Computed values

Rh_2 on NH-terminated TiN(111), NH filling every site of the next N layer, adsorption only, no surface reaction by RPBE (remark: the same calculation in r2SCAN+rVV10 missed its lab check; rests on an intact structure that is metastable against reacting with the surface; an idealized termination; the flat form isn't level) → energy of the heaped or upright form less the flat-lying form 0.12 eV
6-atom Sb cluster on the bare α-Al2O3(0001) surface, adsorption only, no surface reaction by r2SCAN+rVV10 (remark: this method missed its lab check; the flat form isn't level) → energy of the heaped or upright form less the flat-lying form -0.81 eV
Al_6 cluster supported on a MoS2 monolayer, adsorption only, no surface reaction by rev-vdW-DF2 (remark: the same calculation in r2SCAN+rVV10 missed its lab check; a larger cell may hold a lower, longer shape) → energy of the heaped or upright form less the flat-lying form -0.32 eV
Ir_6 cluster supported on a WSe2 monolayer, adsorption only, no surface reaction by r2SCAN+rVV10 (remark: this method missed its lab check; the program warned about an electronic state) → energy of the heaped or upright form less the flat-lying form -1.54 eV